Calculated properties

| Compound | Space group | Functional | Result |
|---|---|---|---|
| KBaYBr6 | P-31c | r2SCAN+rVV10 | electric field gradient Vzz at K 0.59 ×10²¹ V/m²; asymmetry parameter of the electric field gradient at K 0.00; magnitude of the K quadrupole coupling constant 0.865 MHz; frequency of the uppermost K NQR line 0.433 MHz; electric field gradient Vzz at Ba 5.36 ×10²¹ V/m²; asymmetry parameter of the electric field gradient at Ba 0.00 |
| NaHIBr | Cm | r2SCAN+rVV10 | effective mass of electrons 0.42 m0 |
| Ca3Fe2Si3O12 garnet | - | r2SCAN+U | average spin moment ms per Fe site including the moments it induces 5 Bohr magnetons |
| Rh2PdSb | P4/mmm | r2SCAN | ε1 at 633 nm -5.3; imaginary part of the dielectric constant at a wavelength of 633 nm 38 |
| Rb2KInSb2 | Ibam | r2SCAN+rVV10 shifted to the HSE06 gap | theoretical E_onset − Eg 0.12 eV; direct-transition absorption onset at α = 10 × 10⁴ cm⁻¹ 1.81 eV; 589 nm absorption coefficient due to k-conserving transitions 12 per μm; ideal solar cell efficiency η (thickness L = 0.5 μm, direct absorption) 29.7 % |
| MgZrS3 | P2_1/m | r2SCAN | out-of-plane hole effective mass (⊥ ab) 0.48 m0; a-axis hole effective mass 1.4 m0; hole mass along the b-axis 1.6 m0 |
| Cs2LiNbSe4 | Fddd | r2SCAN+rVV10 | Cs 5p PDOS per atom integrated over occupied states 6.0; Cs 5p-band center vs. VBM (occupied states) -7.67 eV; Nb 4d PDOS per atom integrated over occupied states 4.0; Se 4p PDOS per atom integrated over occupied states 4.8; Se 4p-band center vs. VBM (occupied states) -1.42 eV |
| Ba4SrBr10 | I4/m | r2SCAN | r²SCAN energy gap without spin-orbit interaction 5.08 eV |
| ScNb2Ga4 | I4/mmm | r2SCAN | reflectivity at 450 nm 49 %; reflectivity at 550 nm 46 %; reflectivity at 633 nm 44 %; reflectivity at 650 nm 46 % |
| BiVO3F | P2_1/c | r2SCAN+U | elastic stiffness C11 69.9 GPa; elastic stiffness C12 37.4 GPa; elastic stiffness C13 45.0 GPa; elastic stiffness C22 115 GPa; elastic stiffness C23 45.1 GPa; elastic stiffness C33 183 GPa |
| Cs2KMg2H7 | I4/mmm | r2SCAN shifted to the HSE06 gap | zero-frequency electronic refractive index 1.82; optical permittivity ε_opt 3.31; real refractive index (589 nm) 1.87; birefringence in the long-wavelength limit 0.017; birefringence at 589 nm 0.018; Vd 22 |
| NiRh4Ga3 | Pmmm | r2SCAN | net spin moment 0.2 μ_B/atom |